Q: What does HSE06 give for Ga23ReB8N32 [P1] (remark: the magnetic order is undecided)?
A: The maximum local magnetic moment is 0.70 μ_B and the saturation magnetic polarisation Js is 0.03 T.

Q: What does r2SCAN give for trigonal Co3Al2Si [No. 164]?
A: The maximum local magnetic moment is 0.65 μ_B, the saturation magnetic polarisation Js is 0.26 T, the magnitude of the spin polarization at the Fermi level is 55 % and the FM stabilisation energy against the most favourable competing order is 9 meV per magnetic atom.

Q: What does r²SCAN+rVV10 give for triclinic GdIn7Se20 [No. 1] (remark: the magnetic order is undecided)?
A: The maximum local magnetic moment is 6.97 μ_B, the saturation magnetic polarisation Js is 0.10 T and the FM stabilisation energy against the most favourable competing order is 0.0 meV per magnetic atom.

Task: estimate the r2SCAN result for hexagonal Sc3Hf2N [No. 194] (remark: the magnetic order is undecided).
Answer: maximum local magnetic moment 0.37 μ_B, saturation magnetic polarisation Js 0.17 T, magnitude of the spin polarization at the Fermi level 18 % and FM stabilisation energy against the most favourable competing order 0.0 meV per magnetic atom

Q: What does r2SCAN give for Ni2Cu7Be8Sn [P4/nmm] (remark: the magnetic order is undecided)?
A: The maximum local magnetic moment is 0.24 μ_B, the saturation magnetic polarisation Js is 0.00 T, the magnitude of the spin polarization at the Fermi level is 0.00 % and the FM stabilisation energy against the most favourable competing order is -1 meV per magnetic atom.

Q: What does r2SCAN give for rhombohedral GaCr(BO3)2 [No. 148]?
A: The maximum local magnetic moment is 2.46 μ_B, the saturation magnetic polarisation Js is 0.41 T and the FM stabilisation energy against the most favourable competing order is 1 meV per magnetic atom.

Task: estimate the r2SCAN result for monoclinic Cu11MnSiO4(PO4)3 [No. 6].
Answer: maximum local magnetic moment 3.99 μ_B, saturation magnetic polarisation Js 0.00 T and FM stabilisation energy against the most favourable competing order -3 meV per magnetic atom

Q: What does r2SCAN give for Ta6V13WS38 [P-3] (remark: the magnetic order is undecided)?
A: The maximum local magnetic moment is 1.49 μ_B, the saturation magnetic polarisation Js is 0.00 T and the magnitude of the spin polarization at the Fermi level is 0.00 %.

Task: estimate the r2SCAN result for cubic TiVRu2 [No. 225].
Answer: maximum local magnetic moment 0.67 μ_B, saturation magnetic polarisation Js 0.00 T, magnitude of the spin polarization at the Fermi level 0.00 % and FM stabilisation energy against the most favourable competing order -12 meV per magnetic atom

Task: estimate the r2SCAN result for PuOTe [P4/nmm].
Answer: maximum local magnetic moment 3.97 μ_B, saturation magnetic polarisation Js 0.00 T, magnitude of the spin polarization at the Fermi level 0.00 % and FM stabilisation energy against the most favourable competing order -13 meV per magnetic atom

Task: estimate the r2SCAN result for tetragonal Mn4NiSb2 [No. 140].
Answer: maximum local magnetic moment 3.78 μ_B, saturation magnetic polarisation Js 1.47 T, magnitude of the spin polarization at the Fermi level 99 % and FM stabilisation energy against the most favourable competing order 23 meV per magnetic atom

Q: What does r2SCAN give for Na2Ir2O7 [I41md] (remark: the magnetic order is undecided)?
A: The maximum local magnetic moment is 0.91 μ_B, the saturation magnetic polarisation Js is 0.00 T, the magnitude of the spin polarization at the Fermi level is 0.00 % and the FM stabilisation energy against the most favourable competing order is -13 meV per magnetic atom.